Calculated properties

| Formula | Symmetry | System | Functional | Remark | Result |
|---|---|---|---|---|---|
| amorphous indium gallium zinc oxide with an atomic ratio of In:Ga:Zn = 1:2:1 | - | Zn atom (bonded to 4 O; 3.86 Å from the defect) at an O vacancy holding one H (charge +1; as H on metal; the missing O was bonded to 1 In and 2 Ga; nearest metals Ga at 1.8 Å, In at 1.9 Å, Ga at 2.2 Å, Ga at 3.6 Å and Ga at 3.7 Å) | r2SCAN | not checked against measurements; a learned potential made the glass; includes a lasting rearrangement of the glass; without the cell's charged background, about 0.2 eV higher per unit of positive charge; with the core hole its sign may differ | Zn 1s BE shift (initial state only) vs. mean Zn BE of the defect-free film -0.19 eV; initial-state ΔBE(Zn 1s) vs. the same atom without the defect 0.07 eV |
| bare (100) surface of MgO | - | etch step *MgBr + HBr(g) → *MgBr-Br + H (on 1 O) (HBr splitting its H-Br bond; once the site has reacted with 1 HBr), A_cell = 1.41 nm² | r2SCAN+rVV10 | other bonds change too; the product isn't quite the equation's | ZPE(product) − ZPE(separated reactants) 0.14 eV |
| amorphous In-Ga-Zn oxide (In:Ga:Zn = 10:1:1) | - | Ga atom (bonded to 6 O at 1.92 to 2.27 Å), defect-free, quenched sample 3 | LAK on r2SCAN geometries | such values missed their lab check; a learned potential made the glass | ⁷¹Ga quadrupolar coupling constant C_Q 19.0 MHz |
| Zn/Ti co-substituted wurtzite GaN with cation-site fractions of 12.5% Zn and 12.5% Ti | - | zero stress, one Ga36Zn6Ti6N48 special quasirandom structure (SQS) | r2SCAN+rVV10 | not checked against measurements | a lattice parameter 3.204 Å; c-axis length 5.175 Å |
| ZnP4 | P41212 | - | r2SCAN+rVV10//rev-vdW-DF2 | not checked against measurements | formation energy from the elements (from solid Zn and black phosphorus) -0.15 eV per atom |
| O DB (two Al backbonds) + H near the a-Al2O3/ML-MoS2 interface | - | a-Al2O3 side of interface 1, d = 1.8 Å | HISS | one site in one model; a lower structure may be missing; not checked against measurements | E_bind of H (isolated-atom reference, positive = stable against loss of the atom), same charge 0 with and without the atom 5.49 eV; binding energy (positive if bound) relative to a free H atom (Fermi level at the VBM of monolayer MoS2) 5.49 eV; binding energy (positive if bound) relative to a free H atom (Fermi level at mid-gap of monolayer MoS2) 4.50 eV; binding energy (positive if bound) relative to a free H atom (Fermi level at the CBM of monolayer MoS2) 3.43 eV |
| CH3CHC(ads) → CH2CHC(ads) + H(ads) on the Mo(321) surface | - | - | harmonic transition-state theory on RPBE//rev-vdW-DF2 | - | log₁₀ of the forward rate constant k_f (s⁻¹) at 200 °C 11.7; log₁₀ of the forward rate constant k_f (s⁻¹) at 300 °C 11.9; log₁₀ of the forward rate constant k_f (s⁻¹) at 400 °C 12.1; 300 °C reverse rate constant per site at unit coverages, log10(k/s⁻¹) 3.4 |
| PF3 overlayer on Ir(111) | - | slab cell with a surface area of 1.03 nm² | RPBE//rev-vdW-DF2 | at best metastable in rev-vdW-DF2; a forced packing, past saturation | average binding energy per adsorbate at 7.8 per nm², with negative meaning bound 0.96 eV |
| β-Ga2O3 | - | Fe at the Ga position (Fe_{Ga}), charge 0, spin 5/2, on the Ga site with 6 O at a mean 2.00 Å, about Cs symmetry, nucleus: Ga with 4 O at 1.83 to 1.86 Å, 3.3 Å from the atom with the most spin, mean of 2 alike | HSE06 | - | ⁶⁹Ga quadrupolar coupling constant C_Q 14.3 MHz; η_Q 0.61; spin density integrated over the atom's Voronoi cell 0.005 electrons; PAW-sphere s spin population of the atom 0.001 electrons; p-projected spin magnetization within the atom's PAW sphere 0.003 electrons; d-projected spin magnetization within the atom's PAW sphere 0.002 electrons |
| amorphous indium gallium zinc oxide with an atomic ratio of In:Ga:Zn = 2:1:1 | - | In atom (bonded to 6 O; 3.86 Å from the defect) at an O vacancy (charge 0; the missing O was bonded to 3 In and 1 Ga; nearest metals In at 1.8 Å, Ga at 1.9 Å, In at 2.6 Å, In at 3.4 Å and In at 3.6 Å) | r2SCAN | such values missed their lab check, which had only other elements; a learned potential made the glass | C_Q(¹¹⁵In) -199 MHz; asymmetry parameter η of the electric field gradient tensor 0.54 |
| a-In2O3 | - | H atom (neighbours In at 1.84 Å (which has 5 O), In at 2.20 Å (3 O); nearest O at 2.62 and 2.73 Å) at an O vacancy holding two H (charge 0; as two H on metals; the missing O was bonded to 4 In; nearest metals In at 2.0 Å, In at 2.1 Å, In at 2.9 Å, In at 3.2 Å and In at 3.6 Å) | r2SCAN | such values missed their lab check, which had only other elements; a learned potential made the glass; the structure isn't a minimum in HSE06 | quadrupolar coupling C_Q(²H) 0.045 MHz; asymmetry parameter η of the electric field gradient tensor 0.26 |
| gaseous MgH(tBu) | - | name: (tert-butyl)hydridomagnesium | ωB97M-V without VV10//ωB97X-D3(BJ) | not checked against measurements | static electronic polarizability (α_xx + α_yy + α_zz)/3 12.6 Å3 |
| gas-phase ion-pair formation e⁻ + GeH3Me → GeH3⁺ + CH3⁻ + e⁻ | - | - | B2GP-PLYP-D3(BJ)//ωB97X-D3(BJ) | not checked against measurements | thermochemical reaction threshold ΔE(0 K) 11.23 eV |
| amorphous indium gallium zinc oxide with an atomic ratio of In:Ga:Zn = 1:3:2 | - | O atom (bonded to 1 In, 1 Ga and 2 Zn; 3.68 Å from the defect) at interstitial H (charge +1; as a hydroxyl; nearest metals Zn at 2.5 Å, In at 2.7 Å, Zn at 2.8 Å, Ga at 3.0 Å and Zn at 3.0 Å) | r2SCAN | such values missed their lab check; a learned potential made the glass | ¹⁷O quadrupolar coupling constant C_Q 2.43 MHz; asymmetry parameter η of the electric field gradient tensor 0.66 |
| amorphous CaMgSi2O6 | - | reaction Mg-O + H2O → Mg-OH + H-O of one molecule with one Mg-O bond, at one 2.02 Å bond picked for a low transition state and for a low product, with the attacked Mg bonded to 5 O, and the leaving O to 1 Si, 1 Mg and 1 Ca at angles of 88° and 118° to the bond, at the transition state | r2SCAN+rVV10 | a learned potential made the glass; other bonds change too; the attacked bond doesn't fully break | wavenumber of the imaginary mode with the remaining glass immobilised 186 cm⁻¹; Mg–O distance (attacked atom to leaving atom) 2.28 Å; distance of the molecule's oxygen atom from the attacked magnesium atom 2.33 Å; distance between the attacking molecule's oxygen and the transferring hydrogen 1.35 Å; distance between the leaving O and the transferred H 1.12 Å |
| CCHCH(O)CHCHC(ads) → CCHCHC(O)CHC(ads) + H(ads) on the Ru(10-15) surface | - | - | optB88-vdW//rev-vdW-DF2 | not checked against measurements | energy change of the surface reaction, each species adsorbed on its own -0.68 eV |